compound & space group & functional & remark & formation enthalpy [eV per atom] \\
\hline
ScGeSbSe4 & R3m & r²SCAN & doubtful: it includes the strain energy of another functional's geometry & -0.81 \\